Computed values

Formula & System & Theory & Remark & Equivalent sphere diameter above which it is more stable than the rutile (P42/mnm) phase (at that phase's density) [nm] \\
\hline
Wulff-shaped particle of brookite (Pbca) TiO2 & with water at a chemical potential of -1.0 eV from a free molecule's energy at 0 K, from bulk and surface energies alone & LDA on r2SCAN+rVV10 geometries & the same calculation in r2SCAN+rVV10 missed its lab check; probably wrong, as the bulk phases come out in the wrong order & 3.4 \\